Within the study of adsorption in HSE06 (starting from r2SCAN's structures), monoclinic Mg₂SnIrSbO₈ (100) (space group C2) (slab: large) (remark: at this coverage) is found to have an adsorption energy E_ads of OH calculated with the HSE06 hybrid functional of 1.24 eV.

Within the study of adsorption in HSE06 (starting from r2SCAN's structures), hexagonal LuY₂In₃O₉ (112̄0) (space group P6₃cm) (slab: large) is found to have an adsorption energy E_ads of OH calculated with the HSE06 hybrid functional of 1.34 eV.

Within the study of adsorption in HSE06 (starting from r2SCAN's structures), the (100) surface of Bi3SnTa3WO16 (space group P-1) (slab: large) is found to have an adsorption energy E_ads of OH calculated with the HSE06 hybrid functional of 1.55 eV.

orthorhombic Cr₂Mo₃O₁₂ (100) (space group Pbcn) (slab: large) was studied in the study of adsorption in HSE06 (starting from r2SCAN's structures), where its adsorption energy E_ads of OH calculated with the HSE06 hybrid functional equals 1.25 eV.

Within the study of adsorption in HSE06 (starting from r2SCAN's structures), tetragonal Y₂Ge₂O₇ (001) (slab: large) is found to have an adsorption energy E_ads of OH calculated with the HSE06 hybrid functional of 1.40 eV.

The (110) surface of Cu2Sc2O5 (space group Pna21) was studied in the study of adsorption in HSE06 (starting from r2SCAN's structures), where its adsorption energy E_ads of OH calculated with the HSE06 hybrid functional equals 0.49 eV.

The (001) surface of LuCu3O6 (space group C2/m) (slab: large) was studied in the study of adsorption in HSE06 (starting from r2SCAN's structures), where its adsorption energy E_ads of OH calculated with the HSE06 hybrid functional equals 1.54 eV.

The (001) surface of CsNb3O8 (space group Pmmn) was studied in the study of adsorption in HSE06 (starting from r2SCAN's structures), where its adsorption energy E_ads of OH calculated with the HSE06 hybrid functional equals 2.51 eV.

monoclinic Mg₂RhHfTaO₈ (100) (space group C2) (slab: large) was studied in the study of adsorption in HSE06 (starting from r2SCAN's structures), where its adsorption energy E_ads of OH calculated with the HSE06 hybrid functional equals 1.71 eV.